La6P2Se3S (space group No. 5) by PET-OMAD-S (machine-learned potential) => incompressibility 74 GPa
ScPd2Zn3 (space group P6/mmm) by GGA-PBEsol => unit-cell parameter a 5.042 Å, c 4.286 Å, density 7.987 g/cm3, mean nearest-neighbour distance 2.609 Å
Y2BiSbTe6 (space group No. 6) by GGA-PBEsol => atomic volume 31 A^3/atom
ZnNiO2 (space group No. 47) by N12 => net magnetization 0.0 μ_B/atom